a-In–Ga–Zn–O with cation ratio In:Ga:Zn = 2:1:3, Zn atom (bonded to 4 O; 3.80 Å from the defect) at interstitial H (charge -1; as H on metal; nearest metals Zn at 1.6 Å, In at 1.9 Å, Zn at 2.4 Å, Zn at 2.5 Å and Ga at 2.9 Å) / HSE06 on r2SCAN geometries (remark: such values missed their lab check; a learned potential made the glass; usually not the lowest form at this charge) / ⁶⁷Zn quadrupole coupling constant (C_Q) -19.8 MHz
amorphous GaZnO_x (Ga/Zn = 1/2), Zn atom (bonded to 4 O at 1.92 to 2.03 Å), defect-free, quenched sample 6 / LAK on r2SCAN geometries (remark: such values missed their lab check; a learned potential made the glass) / ⁶⁷Zn quadrupole coupling constant (C_Q) 17.5 MHz